Calculated properties

According to TASK, ordered Cs₀.₅K₀.₅SbO₂ [C2, monoclinic] has a calculated smallest direct gap of 3.659 eV.